{"compound": "Mn₅O₈", "space_group": "P4₃32", "method": "r2SCAN+U", "magnetization M [μB/atom]": 0.7}